r2SCAN gives CdPdF6 (R-3, rhombohedral) a decomposition energy per F2 released of 3.03 eV per molecule and a first-stage gravimetric F2 release capacity of 5.7 %. r2SCAN gives barium hexafluoroplumbate(IV) (R-3m, rhombohedral) a decomposition energy per F2 released of 2.97 eV per molecule and a first-stage gravimetric F2 release capacity of 2.8 %. r2SCAN predicts that lead(IV) fluoride (I4/mmm, tetragonal) has a decomposition energy per F2 released of 2.09 eV per molecule and a first-stage gravimetric F2 release capacity of 6.7 %. r2SCAN predicts that Ag2F5 (C2/m) has a decomposition energy per F2 released of 1.58 eV per molecule and a first-stage gravimetric F2 release capacity of 6.1 %.